{"formula": "YSc2In", "sg": "#71", "xc": "r²SCAN", "(ρλ)_max (worst transport axis) [×10⁻¹⁶ Ω m²]": 25.1}
{"formula": "Y2TiRuSi2", "sg": "#115", "xc": "r²SCAN", "(ρλ)_max (worst transport axis) [×10⁻¹⁶ Ω m²]": 30.5, "spin polarisation of the current [%]": 32}
{"formula": "Sr2MgIn3Al4", "sg": "P-4m2", "xc": "r²SCAN", "(ρλ)_max (worst transport axis) [×10⁻¹⁶ Ω m²]": 116}
{"formula": "CaAu8Sn3", "sg": "#160", "xc": "r²SCAN", "(ρλ)_max (worst transport axis) [×10⁻¹⁶ Ω m²]": 29.2}
{"formula": "HgPd4F12", "sg": "#139", "xc": "r²SCAN", "(ρλ)_max (worst transport axis) [×10⁻¹⁶ Ω m²]": 538}
{"formula": "Y3Au2Ge4", "sg": "C2/m", "xc": "r²SCAN", "(ρλ)_max (worst transport axis) [×10⁻¹⁶ Ω m²]": 33.2}
{"formula": "BaCa5", "sg": "Cm", "xc": "r²SCAN", "(ρλ)_max (worst transport axis) [×10⁻¹⁶ Ω m²]": 103, "spin polarisation of the current [%]": -30}
{"formula": "Zn7Ga3", "sg": "#2", "xc": "r²SCAN", "(ρλ)_max (worst transport axis) [×10⁻¹⁶ Ω m²]": 14.7}
{"formula": "LaSn", "sg": "#63", "xc": "r²SCAN", "(ρλ)_max (worst transport axis) [×10⁻¹⁶ Ω m²]": 85.4}
{"formula": "SrCu4BiP2", "sg": "#123", "xc": "r²SCAN", "(ρλ)_max (worst transport axis) [×10⁻¹⁶ Ω m²]": 25.8}
{"formula": "YbCu2Mo3O12", "sg": "#11", "xc": "r2SCAN+U", "(ρλ)_max (worst transport axis) [×10⁻¹⁶ Ω m²]": 565, "spin polarisation of the current [%]": -100}
{"formula": "Sc6SnTe5", "sg": "#12", "xc": "r2SCAN+rVV10", "(ρλ)_max (worst transport axis) [×10⁻¹⁶ Ω m²]": 20.4}
{"formula": "Au3SbTe", "sg": "R3m", "xc": "r2SCAN+rVV10", "(ρλ)_max (worst transport axis) [×10⁻¹⁶ Ω m²]": 738}
{"formula": "Ti3Pd2Al2", "sg": "#166", "xc": "r²SCAN", "(ρλ)_max (worst transport axis) [×10⁻¹⁶ Ω m²]": 33.2, "spin polarisation of the current [%]": -15}
{"formula": "Pd5SnSb", "sg": "P4/mmm", "xc": "r²SCAN", "(ρλ)_max (worst transport axis) [×10⁻¹⁶ Ω m²]": 16.9}
{"formula": "Nb2VRu3", "sg": "#51", "xc": "r²SCAN", "(ρλ)_max (worst transport axis) [×10⁻¹⁶ Ω m²]": 48.7}
{"formula": "LaNi", "sg": "#63", "xc": "r²SCAN", "(ρλ)_max (worst transport axis) [×10⁻¹⁶ Ω m²]": 21.0}
{"formula": "Hf2RuPt5", "sg": "Pbam", "xc": "r²SCAN", "(ρλ)_max (worst transport axis) [×10⁻¹⁶ Ω m²]": 17.8}
{"formula": "Nb6VW5", "sg": "#71", "xc": "r²SCAN", "(ρλ)_max (worst transport axis) [×10⁻¹⁶ Ω m²]": 11.6}
{"formula": "ErNiBC", "sg": "#129", "xc": "r²SCAN", "(ρλ)_max (worst transport axis) [×10⁻¹⁶ Ω m²]": 25.7}
{"formula": "SrAl2", "sg": "#129", "xc": "r²SCAN", "(ρλ)_max (worst transport axis) [×10⁻¹⁶ Ω m²]": 237}
{"formula": "HfAg5", "sg": "C2/m", "xc": "r²SCAN", "(ρλ)_max (worst transport axis) [×10⁻¹⁶ Ω m²]": 19.3}
{"formula": "CsCuMnSe3", "sg": "#11", "xc": "r2SCAN+rVV10", "(ρλ)_max (worst transport axis) [×10⁻¹⁶ Ω m²]": 245, "spin polarisation of the current [%]": 56}
{"formula": "Sr2PdCuAl4", "sg": "#38", "xc": "r²SCAN", "(ρλ)_max (worst transport axis) [×10⁻¹⁶ Ω m²]": 20.3}
{"formula": "MgIn4Ga", "sg": "Pmmm", "xc": "r²SCAN", "(ρλ)_max (worst transport axis) [×10⁻¹⁶ Ω m²]": 12.3}
{"formula": "Nb2PdTe5", "sg": "#12", "xc": "r2SCAN+rVV10", "(ρλ)_max (worst transport axis) [×10⁻¹⁶ Ω m²]": 119}
{"formula": "Ru2TaGe", "sg": "#139", "xc": "r²SCAN", "(ρλ)_max (worst transport axis) [×10⁻¹⁶ Ω m²]": 39.8, "spin polarisation of the current [%]": 63}
{"formula": "CaMg4Ga2", "sg": "#65", "xc": "r²SCAN", "(ρλ)_max (worst transport axis) [×10⁻¹⁶ Ω m²]": 15.1}
{"formula": "BaIr2Al5", "sg": "Immm", "xc": "r²SCAN", "(ρλ)_max (worst transport axis) [×10⁻¹⁶ Ω m²]": 31.5}
{"formula": "MgHfCo2", "sg": "#123", "xc": "r²SCAN", "(ρλ)_max (worst transport axis) [×10⁻¹⁶ Ω m²]": 45.1}
{"formula": "MgZn14Ga", "sg": "Amm2", "xc": "r²SCAN", "(ρλ)_max (worst transport axis) [×10⁻¹⁶ Ω m²]": 13.9}
{"formula": "YPdZn", "sg": "Pnma", "xc": "r²SCAN", "(ρλ)_max (worst transport axis) [×10⁻¹⁶ Ω m²]": 42.3}